Formula  Space group  System  Method  Remark  Result
reaction Ru(cymene)(chd)* → Ru(cyclo[C(CH(CH3)2)CHCHC(CH2)CHCH])(chd)* + H* on Ru(0001) precovered with 5.7 NH per nm²  -  1.59 nm² cell, chd: 1,3-cyclohexadiene, cymene: p-cymene  harmonic transition-state theory on rev-vdW-DF2  this method missed its lab check on clean surfaces' barriers; may be too fast, as any rise to the separated fragments isn't counted  log10 k_fwd (s⁻¹) at 200 °C 6.8; log10 k_fwd (s⁻¹) at 300 °C 7.7; log10 k_fwd (s⁻¹) at 400 °C 8.3
conversion of H3PO4 and GeF(OH)2(OSiH3) to P(O)(OH)2(OGeF(OH)2) and SiH3(OH) in aqueous medium  -  1 M undissociated species in pure water, implicit solvent only  PBE0-D3(BJ)/SMD//B3LYP-D4  checked against only a few measurements  ΔG of reaction (25 °C) 6.5 kJ/mol
clean Ir(111) surface  -  Si atom (in C6H18N3Si; bonded to 3 N, and to Ir of the surface) of reacted SiH(NMe2)3 (split into C6H18N3Si (on Ir) and H (on Ir)), θ = 0.98 nm⁻²  r2SCAN ΔSCF on r2SCAN+rVV10 geometries  not checked against measurements; other products may be lower  core-level Si 2p3/2 binding-energy shift (relative to Si bonded to H and 3 N in gaseous SiH(NMe2)3, after adding the adsorbate-free surface's work function) 0.32 eV; initial-state part of the Si 2p3/2 shift (relative to Si bonded to H and 3 N in gaseous SiH(NMe2)3, after adding the adsorbate-free surface's work function) 2.86 eV; final-state (screening) part of the Si 2p3/2 shift (relative to Si bonded to H and 3 N in gaseous SiH(NMe2)3, after adding the adsorbate-free surface's work function) -2.54 eV
amorphous In-Ga-Zn-O (In:Ga:Zn = 2:2:1)  -  O atom (bonded to 1 In and 2 Ga at 1.88 to 2.14 Å), defect-free, melt-quenched sample 6  LAK on r2SCAN geometries  such values missed their lab check; a learned potential made the glass  C_Q(¹⁷O) 5.83 MHz
amorphous WO3 slab with a surface OH density of 4.1 per nm², modeling the native oxide on tungsten  -  reaction [C2H3O2]* + MoO2Cl2 → Cl* + [C2H3O2]MoO2Cl at a full inhibitor layer of acetic acid (bound by AcOH + OH* → C2H3O2* + H2O; 3.4 per nm²), less one molecule per cell,, lateral cell area: 1.46 nm²  HSE06-D3(BJ)//r2SCAN+rVV10  not checked against measurements; one patch of a glass that a learned potential made  ΔE_rxn (separated reactants → adsorbed products) -0.70 eV; reaction energy from the separated reactants to the separated products -0.05 eV
a 2-atom Mo cluster on TiN(111), with a full layer of O in the places of the next N  -  lowest form found, unreacted with the surface  r2SCAN+rVV10  this method missed its lab check; an idealized termination  binding energy per atom relative to isolated adatoms (positive = bound) 0.15 eV; E_detach (one atom to an isolated adatom) 0.30 eV; energy per atom relative to the bulk metal 3.19 eV; cohesive energy per atom of the adsorbed cluster, including its bonding to the surface, vs. free atoms (positive = bound) 2.80 eV
nickel (Ni)  Fm-3m, #225  Y_Ni at the 1/2⟨110⟩ edge dislocation, slip vector 1/2⟨110⟩ on (111), line sense along ⟨112⟩, one defect per 8.7 Å of dislocation length  RPBE  -  distance between Y and its closest neighboring atom in the bulk 2.64 angstrom; Löwdin charge of Y in the bulk -0.54 e; Hirshfeld μ(Y), bulk site 0.13 μ_B
gas-phase reaction BMe2(NiPr2) → BMe2(NHiPr) + propene  -  -  ωB97M-V//PBE0-D3(BJ)  not checked against measurements  enthalpy of activation at 298 K (one step) 336.9 kJ/mol; Gibbs free energy of activation at 298 K and 1 bar (one step) 332 kJ/mol; Gibbs free energy of activation at 500 K and 1 bar (one step) 328 kJ/mol; Gibbs free energy of activation at 700 K and 1 bar (one step) 325 kJ/mol
amorphous InGaZnO4  -  Zn atom (bonded to 4 O; 3.15 Å from the defect) at an O vacancy (charge 0; the missing O was bonded to 2 In, 1 Ga and 1 Zn; nearest metals In at 1.8 Å, Zn at 1.9 Å, Ga at 2.2 Å, In at 2.7 Å and Zn at 3.2 Å)  r2SCAN  not checked against measurements; a learned potential made the glass; with the core hole its sign may differ  Zn 1s BE shift (initial state only) vs. mean Zn BE of the defect-free film 0.06 eV; initial-state Zn 1s core-level shift (CLS) from the same atom's binding energy in the pristine structure 0.14 eV
clean silicon (100) with p(2×2) buckled dimers versus amorphous Al2O3 with OH groups at a density of 7.2 nm⁻²  -  initial uptake of GeH4 with no inhibitor, precursor supplied at 10 Pa  transition-state theory on HSE06-D3(BJ)//r2SCAN+rVV10 (no better than guessing on published processes)  r2SCAN+rVV10 missed its lab check on sticking probabilities; first steps on ideal surfaces, not a film's selectivity; one patch of a glass that a learned potential made; the limits are for a further step that takes 1 s or no time; the slab has a lower form; this approach missed its lab check on selectivity; uptake on Al2O3 is rough; uptake on bare Si may be too low  decadic logarithm of the rate of uptake on adsorbate-free Si normalised to that on Al2O3 (lower bound, 400 °C) 7.6; decadic logarithm of the rate of uptake on adsorbate-free Si normalised to that on Al2O3 (lower bound, 500 °C) 6.5; decadic logarithm of the rate of uptake on adsorbate-free Si normalised to that on Al2O3 (lower bound, 600 °C) 5.3; log₁₀ of the bare Si to Al2O3 uptake-rate ratio at 400 °C (upper limit) 11.4; log₁₀ of the bare Si to Al2O3 uptake-rate ratio at 500 °C (upper limit) 10.1; log₁₀ of the bare Si to Al2O3 uptake-rate ratio at 600 °C (upper limit) 8.7
F_O in the TiN(001)–m-HfO2(010)–TiN(001) capacitor stack  -  distance to the outermost electrode plane 9.9 Å, interface 1, in HfO2 (monoclinic), coordination 3 Hf, sheet density 9.4×10¹³ cm⁻²  r2SCAN  one site in one model  charge state of the defect when the electrode sets the Fermi level 1 e; Bader electron transfer from the defect to the electrode 0.43; Bader partial charge of F -0.80 e; nearest-neighbour distance of the F atom (F–Hf) 2.15 angstrom
zinc-blende boron phosphide  -  Ta interstitial (Ta_i)  HSE06  a lower state may be missing; a charge may not be stable; this method missed its lab check  highest thermodynamically stable charge state 2 e